Computed values

(010)-oriented Li2AgBr3 surface (C2/m), slab thickness = 6.0 Å by PBE0@PBE → calculated band gap Eg 4.8 eV
SnGeSi2O8 (C2) by DFT (r2SCAN) → enthalpy of formation -2.3 eV/atom
GaAlO3, 2D form by DFT (PBEsol) (remark: doubtful) → ionization potential 8.5 eV
(010)-oriented CdHgZnTe3 surface (Imm2), slab thickness = 6.7 Å by DFT (r2SCAN) → conduction band minimum below the vacuum level 3.8 eV
NiGe, (001)-oriented slab, approximately 9 Å thick, with Al on the outermost Ge sites by DFT (PBEsol) → WF 4.1 eV
α-Ga2O3 (R-3c) by revPBE (remark: doubtful: it includes the strain energy of another functional's geometry) → enthalpy of formation -1.6 eV/atom; vs measured: Ga2O3 (β, monoclinic, C2/m): formation enthalpy = -1089.1 kJ/mol
TiW5 (Cmmm) by PET-MAD-S 1.6 (machine-learned potential) → volume 16 Å3/atom
Ge7Si5 (Cm) by DFT-LDA → calculated widest gap in the density of states around EF 0.284 eV, calculated energy of the lowest unoccupied state relative to the highest occupied state 0.284 eV